Q: What does GLLB-SC give for Tl3AsS3 (space group R3m) (at 1.5 GPa)?
A: The mean electron effective mass is 0.33 electron masses.

Q: What does DFT-PBEsol give for Hf3Ge3N8 (space group R3)?
A: The mean electron effective mass is 0.31 electron masses.